Simulation summary

| formula | space group | system | theory | density of states within about 0.4 eV of the Fermi level [states/eV per atom] |
|---|---|---|---|---|
| Y8SiAs4S3 | R-3m | substitutional germanium on the arsenic site (site 1 of 2), 1 in 8 | SG4 | 0.234 |